Within DFT-r2SCAN, a tetragonal Pd2RhMg3(100) slab (P4/mmm, tetragonal) (terminated by a half-occupied layer of Mg over RhPd2) is found to have a work function Φ of 3.41 eV.
A neutral Ge vacancy in orthorhombic GeS (Pnma) (Ge-rich) was studied in r2SCAN+rVV10, where its defect formation energy equals 1.52 eV.
Within DFT-HSE06, a (100) slab of orthorhombic silver nitrite (AgNO2) (Imm2, orthorhombic) (terminated by AgNO2 over AgNO2, from the bulk band edges) is found to have an E_vac − E_VBM of 6.45 eV.
Within DFT-r2SCAN, a neutral missing Si atom in tetragonal Ir3Si (I4/mcm, tetragonal) (Si-rich) is found to have a defect formation energy of 4.05 eV.
H in an interstitial position in hexagonal MoW2Se2S4 (P-6m2, hexagonal) was studied in DFT-HSE06, where its (0/+) donor level above the valence band equals 1.41 eV and its (0/+) donor level below the conduction band equals 0.07 eV.
Within DFT-HSE06, the (013) surface of CaFeOSe (Pnma) (ending in O over Fe, from the bulk band edges) is found to have an E_vac − E_VBM of 5.16 eV.
An Al-on-Be substitution in tetragonal Be2Na4K2O5 (P4_2/mnm, tetragonal) was studied in r2SCAN with HSE06 band edges, where its (0/+) donor level above the valence band equals 3.02 eV and its (0/+) donor level below the conduction band equals 1.12 eV.
Within DFT-r2SCAN, a monoclinic VTiSrO5(001) slab (C2/c, monoclinic) (terminated by a half-occupied layer of O over a half-occupied layer of O and Ti) is found to have a work function Φ of 5.70 eV.
a tetragonal AlCr2(001) slab (I4/mmm, tetragonal) (terminated by Cr over Cr) was studied in DFT-r2SCAN, where its work function Φ equals 3.68 eV.
Within DFT-r2SCAN, an orthorhombic GaAuCa(100) slab (Pnma, orthorhombic) (terminated by a half-occupied layer of Ca over Ca) is found to have a work function Φ of 2.57 eV.
A missing Sr atom in monoclinic MgSrP3O2N5 (P2_1/c, monoclinic) was studied in r2SCAN with HSE06 band edges, where its no-phonon line energy for electron trapping by the defect in charge state -1 equals 4.07 eV, its relaxation energy for electron capture in charge state -1 equals 0.82 eV, its average vibrational quantum for electron capture by a centre of charge -1 equals 104 meV, its lower limit on the Huang–Rhys factor for electron capture by a center of charge -1 equals 7.9, its classical barrier for nonradiative electron capture in the -1 charge state equals 3.18 eV and its Eem (radiative e⁻ capture, initial charge -1) equals 3.24 eV.
Within DFT-HSE06, a Mo-on-vanadium substitution in monoclinic gallium vanadate (GaVO4) (C2/m, monoclinic) (remark: further charges may be stable) is found to have a (0/+) donor level above the valence band of 2.56 eV and a (0/+) donor level below the conduction band of 1.15 eV.